Q: What does harmonic transition-state theory on r²SCAN+rVV10//rev-vdW-DF2 give for CH3CNC* + O* → CH2CNC* + OH* on Rh(111) (remark: the same calculation in rev-vdW-DF2 missed its lab check on barriers; the slab's lower magnetic state isn't used)?
A: The log10 of the forward rate constant in site⁻¹ s⁻¹ at 200 °C and unit coverages is 1.7, the log10 of the forward rate constant in site⁻¹ s⁻¹ at 300 °C and unit coverages is 3.5, the log10 of the forward rate constant in site⁻¹ s⁻¹ at 400 °C and unit coverages is 4.7 and the log10 of the reverse reaction rate per site in s⁻¹ at unit coverages and 300 °C is 5.0.

Task: estimate the harmonic transition-state theory on r²SCAN+rVV10//rev-vdW-DF2 result for the reaction Ru(Me-amd)* → Ru* + Me-amd* on Ru(0001) (Me-amd: N,N'-dimethylacetamidinate) (remark: the same calculation in rev-vdW-DF2 missed its lab check on barriers).
Answer: log₁₀ of the forward rate constant k_f (s⁻¹) at 200 °C 9.9, log₁₀ of the forward rate constant k_f (s⁻¹) at 300 °C 10.4, log₁₀ of the forward rate constant k_f (s⁻¹) at 400 °C 10.7 and log10 of the reverse reaction rate per site in s⁻¹ at unit coverages and 300 °C 7.7

Task: estimate the harmonic transition-state theory on optB88-vdW//rev-vdW-DF2 result for the surface reaction HCOOH_ads → CHOH_ads + O_ads on Mo(110) with 5.3 × 10¹⁴ cm⁻² of preadsorbed Cl (1.12 nm² cell) (remark: the same calculation in rev-vdW-DF2 missed its lab check on clean surfaces' barriers; the layer rearranges into a higher form than its reference, and a lower one may exist; the barrier may be too high, as the path starts above the reactants' lowest state).
Answer: log₁₀ of the forward rate constant k_f (s⁻¹) at 200 °C 10.0, log₁₀ of the forward rate constant k_f (s⁻¹) at 300 °C 10.6 and log₁₀ of the forward rate constant k_f (s⁻¹) at 400 °C 11.0

Task: estimate the harmonic transition-state theory on r²SCAN+rVV10//rev-vdW-DF2 result for the elementary step N2* → 2N* on Ir(111) with a F precoverage of 13.6 × 10¹⁴ atoms/cm² (1.03 nm² cell) (remark: the same calculation in rev-vdW-DF2 missed its lab check on clean surfaces' barriers; the barrier may be too high, as the path starts above the reactants' lowest state).
Answer: log₁₀ of the forward rate constant k_f (s⁻¹) at 200 °C -30.1, log₁₀ of the forward rate constant k_f (s⁻¹) at 300 °C -22.7, log₁₀ of the forward rate constant k_f (s⁻¹) at 400 °C -17.5, log10 of the reverse reaction rate per site in s⁻¹ at unit coverages and 300 °C 2.1 and log10 of the reactive sticking coefficient at 300 °C, neglecting site blocking by the layer -27.9